crystal & symmetry & case & theory & γ_surf [J m⁻²] \\
\hline
Hg5Se & C2/m & (20-1) surface plane & r²SCAN+rVV10 & 0.52 \\